{"compound": "orthorhombic Sc-Hf-Co compound Sc5HfCo6", "space_group": "Cmmm", "method": "r²SCAN", "calculated band gap in the presence of spin-orbit coupling [eV]": 0.00}
{"compound": "orthorhombic K-Hg-Pb compound K3HgPb4", "space_group": "Pmmn", "method": "r²SCAN", "calculated band gap in the presence of spin-orbit coupling [eV]": 0.00}